{"formula": "monoclinic Hf3Zr3N4O6", "sg": "Cm", "case": "ε_[010] = +3%, uniaxial", "xc": "r2SCAN", "remark": "doubtful", "harmonic average of the effective mass of holes over crystal directions [m₀]": 2.596}
{"formula": "Au3PS3", "sg": "R3c", "xc": "PBEsol", "harmonic average of the effective mass of holes over crystal directions [m₀]": 0.956}
{"formula": "tetragonal LiLaSb2O7", "sg": "I-4m2", "case": "biaxial ε_∥ = -4.5%, (001) plane", "xc": "LDA", "harmonic average of the effective mass of holes over crystal directions [m₀]": 1.769, "mean in-plane stress σ_∥ (positive = tensile) [GPa]": -6.861}
{"formula": "trigonal Ga3Sc2AlPN5", "sg": "P3", "case": "biaxial ε_∥ = +4.5%, (11-20) plane", "xc": "PBEsol", "harmonic average of the effective mass of holes over crystal directions [m₀]": 0.416, "strain energy per atom [meV per atom]": 41.05, "mean in-plane stress σ_∥ (positive = tensile) [GPa]": 10.66}
{"formula": "tetragonal TaNb2VO10", "sg": "P-4", "case": "-3.6% biaxial (001) strain at constant perpendicular cell length", "xc": "PBE", "remark": "doubtful", "harmonic average of the effective mass of holes over crystal directions [m₀]": 1.701}
{"formula": "tetragonal ordered Hf0.5Zr0.5O2", "sg": "P-4m2", "case": "at p = 3 GPa", "xc": "LDA", "harmonic average of the effective mass of holes over crystal directions [m₀]": 1.098}
{"formula": "orthorhombic ScPb2SbO6", "sg": "Imm2", "case": "biaxial ε_∥ = -2.4%, (100) plane", "xc": "PBE", "harmonic average of the effective mass of holes over crystal directions [m₀]": 0.617, "strain energy per atom [meV per atom]": 11.74, "mean in-plane stress σ_∥ (positive = tensile) [GPa]": -5.755}
{"formula": "monoclinic LiAg7O4", "sg": "C2/m", "xc": "mBJ", "harmonic average of the effective mass of holes over crystal directions [m₀]": 0.690}
{"formula": "AgZn2GaO4", "sg": "P2/m", "xc": "LDA", "harmonic average of the effective mass of holes over crystal directions [m₀]": 0.583}
{"formula": "orthorhombic ordered Mo0.75W0.25Te2", "sg": "Imm2", "case": "biaxial ε_∥ = +2%, (010) plane", "xc": "rev-vdW-DF2", "harmonic average of the effective mass of holes over crystal directions [m₀]": 1.258, "strain energy per atom [meV per atom]": 8.983, "mean in-plane stress σ_∥ (positive = tensile) [GPa]": 2.820}
{"formula": "monoclinic Ga3TeSe2", "sg": "Cm", "xc": "PBE+D3(BJ)", "harmonic average of the effective mass of holes over crystal directions [m₀]": 0.181}
{"formula": "tetragonal PbSi4C5", "sg": "I-4", "xc": "PBEsol", "harmonic average of the effective mass of holes over crystal directions [m₀]": 0.489, "Voigt–Reuss–Hill shear modulus [GPa]": 152.1, "Hill-averaged Young's modulus [GPa]": 361.7, "elastic modulus C11 [GPa]": 365.9, "elastic modulus C12 [GPa]": 91.31}
{"formula": "monoclinic CuGaW2O8", "sg": "P2", "xc": "PBE", "harmonic average of the effective mass of holes over crystal directions [m₀]": 3.008}
{"formula": "orthorhombic ordered Sn0.5Ge0.5Se", "sg": "Pmc2_1", "case": "biaxial ε_∥ = +1.5%, (001) plane", "xc": "LDA", "harmonic average of the effective mass of holes over crystal directions [m₀]": 0.416}
{"formula": "rhombohedral ordered In0.5Al0.5Sb", "sg": "R3m", "case": "ε_[0001] = -1%, uniaxial", "xc": "PBEsol", "remark": "doubtful: the gap is so narrow that the bands may be inverted", "harmonic average of the effective mass of holes over crystal directions [m₀]": 0.043}
{"formula": "monoclinic LiPSe2", "sg": "Cc", "xc": "PBE", "harmonic average of the effective mass of holes over crystal directions [m₀]": 0.578, "Voigt–Reuss–Hill shear modulus [GPa]": 13.54, "Hill-averaged Young's modulus [GPa]": 32.94, "Poisson's ratio from the Hill-averaged bulk and shear moduli": 0.217, "polycrystalline P-wave velocity [km s⁻¹]": 3.182}
{"formula": "HfGeSi2O8", "sg": "I-4m2", "xc": "LDA+U", "harmonic average of the effective mass of holes over crystal directions [m₀]": 1.889}
{"formula": "tetragonal ordered Sn0.1Si0.9", "sg": "I-4", "xc": "PBEsol", "harmonic average of the effective mass of holes over crystal directions [m₀]": 0.205}
{"formula": "trigonal selenium (Se)", "sg": "P3_121", "xc": "r2SCAN+D3(BJ)", "remark": "doubtful: it relaxed to a cell whose proportions differ from the given one's by over 8%", "harmonic average of the effective mass of holes over crystal directions [m₀]": 0.386, "lab value": "hole mass 1.4 m_e (trigonal, density-of-states)"}
{"formula": "cubic SrTiO3", "sg": "Pm-3m", "case": "+2% uniaxial strain along [001]", "xc": "optB88-vdW", "remark": "doubtful", "harmonic average of the effective mass of holes over crystal directions [m₀]": 1.208}
{"formula": "tetragonal NaCuS", "sg": "P4/nmm", "xc": "r2SCAN", "harmonic average of the effective mass of holes over crystal directions [m₀]": 0.546}
{"formula": "tetragonal titania (TiO2)", "sg": "P4_2/nmc", "xc": "PBE", "remark": "doubtful", "harmonic average of the effective mass of holes over crystal directions [m₀]": 1.161, "lab value": "TiO2 (anatase, I41/amd): hole mass 0.8 m_e (298 K)"}
{"formula": "tetragonal LaLuAl2O6", "sg": "I-42m", "case": "biaxial ε_∥ = -1.2%, (100) plane", "xc": "PBEsol", "harmonic average of the effective mass of holes over crystal directions [m₀]": 1.014, "strain energy per atom [meV per atom]": 4.197, "mean in-plane stress σ_∥ (positive = tensile) [GPa]": -5.545}
{"formula": "monoclinic magnesium metatitanate (MgTiO3)", "sg": "C2/m", "case": "+3% biaxial (001) strain at constant perpendicular cell length", "xc": "PBE", "harmonic average of the effective mass of holes over crystal directions [m₀]": 3.300, "strain energy per atom [meV per atom]": 15.96, "mean in-plane stress σ_∥ (positive = tensile) [GPa]": 7.682}
{"formula": "HfZr2SnO8", "sg": "Amm2", "case": "+2.25% shear strain between [001] and [100]", "xc": "PBEsol", "harmonic average of the effective mass of holes over crystal directions [m₀]": 1.579, "strain energy per atom [meV per atom]": -0.262, "shear stress component [GPa]": -0.066}
{"formula": "cubic sodium hexafluorobismuthate (NaBiF6)", "sg": "Fm-3m", "xc": "rev-vdW-DF2", "remark": "doubtful", "harmonic average of the effective mass of holes over crystal directions [m₀]": 4.849}
{"formula": "hexagonal ordered In0.5Ga0.5S", "sg": "P6_3mc", "xc": "LDA", "harmonic average of the effective mass of holes over crystal directions [m₀]": 0.292}
{"formula": "monoclinic ZrGeSi2O8", "sg": "C2/m", "case": "at p = 8 GPa", "xc": "AM05", "harmonic average of the effective mass of holes over crystal directions [m₀]": 1.465}
{"formula": "rhombohedral GaAl2B2N5", "sg": "R3m", "xc": "r2SCAN", "harmonic average of the effective mass of holes over crystal directions [m₀]": 0.654}
{"formula": "hexagonal MgCd2S3", "sg": "P6_3mc", "case": "+2% biaxial (10-10) strain at constant perpendicular cell length", "xc": "LDA", "harmonic average of the effective mass of holes over crystal directions [m₀]": 0.377, "strain energy per atom [meV per atom]": 7.777, "mean in-plane stress σ_∥ (positive = tensile) [GPa]": 2.521}
{"formula": "LaTa3O9", "sg": "C2/m", "case": "+1.6% uniaxial strain along [001]", "xc": "PBEsol", "remark": "doubtful", "harmonic average of the effective mass of holes over crystal directions [m₀]": 1.596}
{"formula": "trigonal Cs4WSO6", "sg": "P3", "xc": "PBE", "harmonic average of the effective mass of holes over crystal directions [m₀]": 1.849}